Computed values

revPBE0 predicts that AgH₄C₂N₃Te₂ [P2₁/c, no. 14] has a theoretical smallest direct gap of 4.032 eV.

mBEEF gives CdS [P63mc] (started as P63mc) a theoretical smallest direct gap of 1.856 eV. In the lab, CdS (zincblende, F-43m) shows a band gap of 2.53 eV (0 K, direct).